Simulation summary

Formula; Space group; System; Functional; Remark; Result
PtCuAl₆; P4/mmm; neutral Cu-on-Al antisite (site 1 of 3), 32-atom supercell; DFT (r2SCAN); -; density of states within about 0.4 eV of the Fermi level 0.353 states/eV per atom
corundum-type vanadium(III) oxide; -; In atom occupying a vanadium lattice site, sublattice concentration 1/16; MVS; -; "density of states within about 0.4 eV of the Fermi level 0.598 states/eV per atom; spin polarisation near the Fermi level 97.16 %; net spin moment of the cell 29.99 μB; largest spin moment on one atom 1.887 μB"
Zr4In2AlGa; P4/mmm; -; rSCAN; -; density of states within about 0.4 eV of the Fermi level 0.571 states/eV per atom
Ru₃PtAl₄; R-3m; neutral Al-on-Ru antisite (14-fold site), 32-atom supercell; hybrid DFT (HSE06); -; density of states within about 0.4 eV of the Fermi level 0.158 states/eV per atom
TaW3S2Se6; Pm; -; r2SCAN+rVV10+SOC; -; density of states within about 0.4 eV of the Fermi level 0.230 states/eV per atom
Fe4PtNi3; Pmma; -; DFT-PBEsol; -; "density of states within about 0.4 eV of the Fermi level 0.898 states/eV per atom; spin polarisation near the Fermi level -26.28 %; largest spin moment on one atom 2.646 μB"
Ti3Nb2Ru6Al; Pmm2; neutral Nb vacancy (site 1 of 2), 24-atom cell; DFT-PBEsol; doubtful: the average over energy may be far from the value at the Fermi level itself, and can even change the other way; density of states within about 0.4 eV of the Fermi level 0.410 states/eV per atom
Cu₆BiO₈; Fm-3m; -; BLYP; -; density of states within about 0.4 eV of the Fermi level 0.572 states/eV per atom